Computed values

According to HSE06 on r2SCAN geometries, an In atom (bonded to 6 O at 2.06 to 2.39 Å) in amorphous oxide with a metal composition of In:Ga:Zn = 2:3:1 (quenched, defect-free, sample ID 5) (remark: such values missed their lab check, which had only other elements; a learned potential made the glass) has a quadrupole coupling constant C_Q of ¹¹⁵In of 154 MHz.
At the LC-ωPBE level, a Si dangling bond (backed by three Si, a model of the Pb1 centre) near the interface of SiO2 on Si(001) (model 2) (1.1 Å into the Si from interface 2, total charge 0, reaction: Si• + HF → Si-F + H) (remark: one path at one site in one model; the released atom ends up bonded, not free; an end point may not be fully relaxed; not checked against measurements) shows an activation energy of the forward reaction of 1.53 eV.
At the ωB97X-D3(BJ) level, the gas-phase protolysis TS, WOF4 + (CH3)2NNH2 ⟶ WO(CH3N(CH3)NH)F3 + HF (singlet pathway) shows a forming H–F bond length of 1.12 Å and a H–F Mayer bond order (forming bond) of 0.55.
According to r2SCAN+rVV10, vacancy-compensated Ce-doped rocksalt Zn0.67Mg0.33O (Ce on 2.08% and vacancies on 2.08% of all cation sites) (stress-free, Zn30Mg16CeO48 SQS supercell, one configuration) has an average Bader charge per Zn atom of 1.32 e, an average Bader charge per Mg atom of 1.75 e, an average Bader charge per Ce atom of 2.27 e and an average Bader charge per O atom of -1.46 e.
According to r2SCAN+rVV10//rev-vdW-DF2, SiH2I2 adsorbed on Co/Si-terminated CoSi(100) precovered with 1.3 iPr-amd per nm² (1.56 nm² cell, iPr-amd: N,N'-diisopropylacetamidinate) (remark: the same calculation in rev-vdW-DF2 missed its lab check on clean surfaces; the slab's lower magnetic state isn't used) has a chemisorption or physisorption energy (negative if bound) of -2.39 eV.
At the HSE level, Si(Al)–Si(Al) in theta-Al2O3 (C2/m, #12) (minimum-energy configuration at every charge state) (remark: not checked against measurements) shows a formation energy relative to the unstrained crystal at -1.5% hydrostatic volume strain, charge -2, Fermi energy at the valence band edge of 297 meV, a formation energy relative to the unstrained crystal at +1.5% hydrostatic volume strain, charge -2, Fermi energy at the valence band edge of -294 meV, a change in defect formation energy at -2% biaxial strain in the (001) plane for charge state -2, with the Fermi level at the VBM of 372 meV, a change in defect formation energy at +2% biaxial strain in the (001) plane for charge state -2, with the Fermi level at the VBM of -353 meV, a change in defect formation energy at -1% strain under uniaxial stress along [100], charge state -2, Fermi level at the VBM of 68 meV and a change in defect formation energy at +1% strain under uniaxial stress along [100], charge state -2, Fermi level at the VBM of -64 meV.
According to HSE06 on r2SCAN geometries, the F-43m phase of ZnTe with Ga-for-Zn substitution at 6.25% of the Zn positions (doping level 1.1×10²¹ cm⁻³) (periodic impurity array (q = 0), undoped r2SCAN+rVV10 latt. params., w/o SOC) (remark: not checked against measurements) has a calculated energy gap of the pure host crystal of 2.283 eV.
At the r²SCAN level, Sb migration by the vacancy mechanism in Ru (P63/mmc) (on Ru's site, paired with a vacancy of Ru) (remark: this method missed its lab check on differences between solutes) shows an activation energy of diffusion with equilibrium vacancies of 4.65 eV and an activation energy of diffusion at a fixed vacancy concentration of 1.84 eV.
According to r2SCAN+rVV10, Ir(111)-supported Fe2 cluster (lowest-energy 2D structure, lying flat) has a shortest intracluster Fe–Fe distance of 2.69 Å, a distance to the nearest surface Ir atom of 2.43 Å, an overall charge state of the cluster from Bader charge analysis of 1.15 e, a total Hirshfeld spin moment of the cluster of 7.0 μB and an E_adh, frozen free-cluster reference (positive = bound) of 7.55 eV.
At the ωB97X-D3(BJ) level, the reactant complex of the gas-phase protolysis Pt(acac)2 + H2O2 → Pt(acac)(OOH) + Hacac (singlet; Hacac: acetylacetone (enol), acac: acetylacetonate) shows a H-O internuclear distance for the bond formed in going from reactants to products of 1.97 Å and a H–O Mayer BO (bond made in the reaction) of 0.03.
At the HSE06 on r2SCAN geometries level, ordered C-for-Ge substitution (1 per 16 Ge sites) in Ge (Fd-3m, #227) (electrically neutral F-43m cell of Ge15C, shear loading along [11-2] on (111), fully relaxed apart from the imposed shear) (remark: on a coarse k-mesh that may miss the band edges) shows an E_LUMO − E_HOMO at the r²SCAN σ_max (0 in case of carrier doping by the impurity) of 0.00 eV.
At the rev-vdW-DF2 level, the band of the antisymmetric C-H stretch of CH2 bonded to C and three Mo (one mode per cell) at the reacting site before the step Et* + H* → C2H6 (earlier: C2H6 dissociates at a bond to H) on clean Mo(110) (cell covering 1.1 square nanometres) shows a bond length averaged over the stretching bonds of 1.135 Å.